Calculated properties

[DFT (r2SCAN)] amorphous In-Ga oxide (In:Ga = 1:2), metal with the most spin at an O vacancy holding one H (charge 0; with one electron trapped on metals) (remark: not checked against measurements; a learned potential made the glass; this method's Ga and In couplings were 30 to 70% too small in two measured radicals; the isotropic part lacks core polarization; such forms are almost never the stable ones; some sites may ionize in a larger cell): Fermi contact hyperfine constant for ¹¹⁵In, mean of 8 cases where the site is In = 5376 MHz, minimum ¹¹⁵In a_iso across the 8 sites where that metal is indium = 2530 MHz, ¹¹⁵In isotropic hyperfine parameter a_iso (upper end of the range over 8 sites where that metal is In) = 8751 MHz, 1σ scatter of the indium-115 isotropic hyperfine interaction over 8 sites where that metal is In = 2374 MHz
[DFT (r2SCAN)] amorphous 1:1:2 indium-gallium-zinc oxide, In atom (neighbours O at 2.05, 2.11, 2.11, 2.12 and 2.13 Å; nearest metal Zn at 2.94 Å; 5.02 Å from the defect) at an O vacancy with one H 3.4 Å away (charge 0; as H on metal; the missing O was bonded to 2 Ga and 1 Zn; the metals nearest to the vacant site are Ga at 1.3 Å, Ga at 2.0 Å, Zn at 2.6 Å, Zn at 3.1 Å and Zn at 3.4 Å) (remark: not checked against measurements; a learned potential made the glass; this method's Ga and In couplings were 30 to 70% too small in two measured radicals; the isotropic part lacks core polarization; this form is never the stable one in HSE06): ¹¹⁵In Fermi contact hyperfine coupling = 102 MHz, smallest-magnitude principal value of the ¹¹⁵In hyperfine tensor = 98.0 MHz, A_mid(¹¹⁵In) (hyperfine principal value of intermediate magnitude) = 99.0 MHz, ¹¹⁵In A-tensor principal value (largest by absolute value) = 109 MHz
[DFT (r2SCAN)] amorphous In-Ga-Zn oxide (In:Ga:Zn = 5:1:6), In atom (neighbours O at 2.11, 2.12, 2.13, 2.15 and 2.25 Å; nearest metal Zn at 2.99 Å; 2.02 Å from the defect) at an O vacancy with one H 2.4 Å away (charge 0; as H on metal; the missing O was bonded to 2 In and 2 Zn; the metals nearest to the vacant site are In at 1.8 Å, In at 2.0 Å, In at 2.5 Å, Zn at 2.5 Å and Zn at 2.8 Å) (remark: not checked against measurements; a learned potential made the glass; it may ionize in a larger cell; this method's Ga and In couplings were 30 to 70% too small in two measured radicals; the isotropic part lacks core polarization; this form is never the stable one in HSE06): ¹¹⁵In Fermi contact hyperfine coupling = 790 MHz, smallest-magnitude principal value of the ¹¹⁵In hyperfine tensor = 750 MHz, A_mid(¹¹⁵In) (hyperfine principal value of intermediate magnitude) = 753 MHz, ¹¹⁵In A-tensor principal value (largest by absolute value) = 866 MHz
[HSE06 on r²SCAN geometries] low-density a-InGaZnO4 (ρ = 5.24 g/cm³), In atom (neighbours O at 2.11, 2.12 and 2.20 Å; nearest metal Zn at 2.98 Å; 2.15 Å from the defect) with the most spin in its sphere at an O vacancy holding one H (charge 0; as H on metal; the missing O was bonded to 1 In and 2 Zn; nearest metals Zn at 1.6 Å, Zn at 2.0 Å, In at 2.1 Å, Zn at 3.8 Å and In at 4.0 Å) (remark: not checked against measurements; a learned potential made the glass; it may ionize in a larger cell; this method's Ga and In couplings were 30 to 70% too small in two measured radicals; the isotropic part lacks core polarization; this form is never the stable one in HSE06): ¹¹⁵In Fermi contact hyperfine coupling = 7178 MHz, smallest-magnitude principal value of the ¹¹⁵In hyperfine tensor = 7109 MHz, A_mid(¹¹⁵In) (hyperfine principal value of intermediate magnitude) = 7111 MHz, ¹¹⁵In A-tensor principal value (largest by absolute value) = 7315 MHz